{"formula": "amorphous InGaZnO4 quenched at 3 K/ps", "case": "In atom (neighbours O at 2.04, 2.06, 2.13, 2.17 and 2.27 Å; nearest metal Zn at 3.05 Å; 3.22 Å from the defect) at an O vacancy (charge +1; the missing O was bonded to 1 In and 2 Ga; nearest metals Ga at 1.8 Å, Ga at 2.0 Å, In at 2.5 Å, In at 3.2 Å and Ga at 3.7 Å)", "xc": "HSE06 on r²SCAN geometries", "remark": "a learned potential made the glass; this form is never the stable one in HSE06", "net s spin on the atom (in its PAW sphere) [electrons]": -0.002, "net p spin on the atom (in its PAW sphere) [electrons]": -0.002, "net d spin on the atom (in its PAW sphere) [electrons]": 0.000}